r2SCAN molecular dynamics gives the recoil ejection of HfF from the surface of initially bare amorphous HfO2 surface with O replaced by 2 F (10.0 per nm²) (18.36 eV recoil along the outward surface normal applied to HfF as a unit, bridging ligands included, 3 Hf-O, 2 Hf-F and 1 F-Hf surface bonds, Hf 3.39 Å beneath the topmost atom, 1.19 nm² supercell, T = 0 K, single MD trajectory, fragment taken as the kicked atoms with any ligands carried along, less any that detached) (remark: may be off, as the trajectory didn't conserve energy well; a learned potential made the glass) a backward pull on the departing fragment at 330.32 fs of -0.10 eV/Å and a backward pull on the departing fragment at 363.22 fs of 1.61 eV/Å. r2SCAN molecular dynamics predicts that the recoil ejection of W from the surface of clean W(110) + 7.1 F/nm² (kick along the outward normal to the W atom, which has 10 W-W and 2 W-F bonds to the surface and lies 1.55 Å below the highest atom, 0.85 nm² cell at 0 K, one trajectory after a recoil of 11.98 eV, the departing fragment being the kicked atoms with any ligands that hung on them, less any that have broken away) has a backward pull on the departing fragment at 15.68 fs of 6.29 eV/Å, a backward pull on the departing fragment at 33.09 fs of 4.04 eV/Å, a backward pull on the departing fragment at 51.88 fs of 2.30 eV/Å, a backward pull on the departing fragment at 74.77 fs of 2.85 eV/Å, a backward pull on the departing fragment at 97.65 fs of 2.18 eV/Å and a backward pull on the departing fragment at 127.07 fs of 2.35 eV/Å. r2SCAN molecular dynamics gives the recoil ejection of SO from the surface of monolayer of MoS2, then modified (S replaced by 2 O: 2.9 per nm²) (2.449 eV recoil of SO as a whole along the outward surface normal, 2 S-O bonds to the surface, S 0.87 Å below the highest atom, 1.40 nm² cell, 0 K, single trajectory, departing fragment = kicked atoms plus any ligands still attached, minus any atoms that broke away) (remark: may be off, as the trajectory didn't conserve energy well) a backward pull on the departing fragment at 19.81 fs of 1.98 eV/Å, a backward pull on the departing fragment at 40.81 fs of 1.15 eV/Å, a backward pull on the departing fragment at 67.81 fs of 0.01 eV/Å, a backward pull on the departing fragment at 103.81 fs of -0.02 eV/Å, a backward pull on the departing fragment at 163.81 fs of -0.27 eV/Å and a backward pull on the departing fragment at 394.8 fs of 0.67 eV/Å.